Sb12P2Se14Te7 [P1], close pair; HSEsol+SOC; computed largest energy gap near the Fermi level: 0.274 eV; computed ε(lowest unoccupied) − ε(highest occupied): 0.274 eV